{"formula": "PbClI", "sg": "P4/nmm", "case": "(100) surface, 14.2 Å film", "xc": "HISS+SOC", "remark": "doubtful: it includes the strain energy of another functional's geometry", "surface energy γ [J m⁻²]": 0.0}
{"formula": "Au4Si", "sg": "C2221", "case": "(001) surface, 3.9 Å film", "xc": "r2SCAN", "surface energy γ [J m⁻²]": 1.2}
{"formula": "Sc3SeS2", "sg": "Immm", "case": "(001) surface, 16.7 Å film", "xc": "PBEsol", "surface energy γ [J m⁻²]": 1.3}
{"formula": "(010)-oriented Ca3Al2Si2 surface", "sg": "No. 71", "case": "8.9-Å-thick slab", "xc": "r2SCAN", "surface energy γ [J m⁻²]": 1.0}
{"formula": "(0001)-oriented MnFe2Ni2 surface", "sg": "No. 166", "case": "8.0-Å-thick slab", "xc": "HISS", "remark": "doubtful: it includes the strain energy of another functional's geometry", "surface energy γ [J m⁻²]": 1.9}
{"formula": "(100)-oriented PtAgCu2 surface", "sg": "No. 139", "case": "8.0-Å-thick slab", "xc": "PBEsol", "surface energy γ [J m⁻²]": 1.7}
{"formula": "(001)-oriented Zr2TiN2 surface", "sg": "No. 12", "case": "11.3-Å-thick slab", "xc": "r²SCAN+D3(BJ)", "surface energy γ [J m⁻²]": 2.7}
{"formula": "(10-10)-oriented Nb4V2C3 surface", "sg": "No. 157", "case": "9.1-Å-thick slab", "xc": "HSE06", "remark": "doubtful: it includes the strain energy of another functional's geometry", "surface energy γ [J m⁻²]": 3.3}